[DFT (LDA)] cubic Laves phase Cr₂Nb, Ti_Cr, site fraction 1/16 (remark: doubtful: it includes the strain energy of another functional's geometry): substitution energy = -0.15 eV
[DFT (r2SCAN)] hexagonal NbZrN₂ in P6̄m2, no. 187, Zr_Nb⁰, 36-atom simulation cell, with respect to the elemental phases: formation energy = -1.21 eV
[DFT (r2SCAN)] orthorhombic Sc₂YN₃ in Immm, no. 71: bulk modulus = 194 GPa
[DFT-PBE] orthorhombic Ga₈CuY₂ in Cmmm, no. 65: density of states within about 0.4 eV of the Fermi level = 0.369 states/eV per atom